Simulation summary

Formula & Symmetry & Theory & Remark & Result \\
\hline
Ga2MgSSeTe2 & #1 & GGA-PBEsol & - & harmonic mean of the directional hole effective masses 0.287 mₑ; Hill shear modulus 17.75 GPa; E_VRH 45.34 GPa; ν_VRH 0.277; polycrystalline longitudinal sound velocity 3.541 km/s \\
As4Cd3P4Zn & #1 & DFT-LDA & - & harmonic mean of the directional hole effective masses 0.193 mₑ; E_mix (ref. CdAsP and ZnAsP, both I212121) 5.785 meV/atom \\
MgTlAsCl6 & P312 & r²SCAN & - & harmonic mean of the directional hole effective masses 1.546 mₑ \\
As4B4InP & #82 & EV93 & - & harmonic mean of the directional hole effective masses 0.272 mₑ \\
O6PtSrTe & #149 & GGA-PBEsol & - & harmonic mean of the directional hole effective masses 2.651 mₑ; Hill shear modulus 45.95 GPa; E_VRH 120.2 GPa; elastic constant C11 218.7 GPa; elastic constant C12 114.0 GPa \\
Cl6MgSn & #148 & r2SCAN-L & - & harmonic mean of the directional hole effective masses 1.106 mₑ \\
Mg3PCl3 & Pm & r²SCAN & doubtful & harmonic mean of the directional hole effective masses 0.674 mₑ \\
LiSbSe2 & #166 & DFT-LDA & - & harmonic mean of the directional hole effective masses 0.651 mₑ \\
AgCl6Na2Sc & #148 & r2SCAN+D3(BJ)-ATM & - & harmonic mean of the directional hole effective masses 1.710 mₑ; frequency of the highest optical mode at Γ in the computed cell 293.1 cm⁻¹; E_mix (ref. Na3ScCl6 and Ag3ScCl6, both R-3) 5.353 meV/atom \\
Bi2FGaO4 & #12 & DFT-LDA & - & harmonic mean of the directional hole effective masses 0.980 mₑ \\
Cl2CuLi4N & #71 & GGA-PBEsol & - & harmonic mean of the directional hole effective masses 1.020 mₑ; Hill shear modulus 22.89 GPa; E_VRH 57.83 GPa; ν_VRH 0.263; polycrystalline longitudinal sound velocity 5.460 km/s \\
AlNaSnTe4 & #82 & GGA-PBEsol & doubtful & harmonic mean of the directional hole effective masses 1.054 mₑ \\
C8PbSi7 & #216 & mBJ & - & harmonic mean of the directional hole effective masses 0.590 mₑ \\
Sb3O4Br & P4/mmm & GGA-PBEsol & - & harmonic mean of the directional hole effective masses 1.311 mₑ; Hill shear modulus 42.05 GPa; E_VRH 106.6 GPa; elastic constant C11 163.8 GPa; elastic constant C12 97.54 GPa \\
Rb2CdFCl3 & Immm & r2SCAN+D3(BJ) & - & harmonic mean of the directional hole effective masses 1.108 mₑ \\
Mg3GeS4 & I-42m & r²SCAN & - & harmonic mean of the directional hole effective masses 0.904 mₑ \\